HfCuNaS$_{3}$(010) surface [Cmcm] / r²SCAN (remark: may be polar) / surface energy: 0.75 J/m2